Calculated properties

Crystal  Case  Theory  Remark  Lowest segregation energy, referenced to a substitutional site in bulk Ru (negative values favour segregation) [eV]
hcp Ru (11-22)[1-100] symmetric tilt grain boundary containing Ti  one solute per 0.95 nm² of boundary area  PBEsol  the same calculation in r2SCAN missed its lab check  -0.30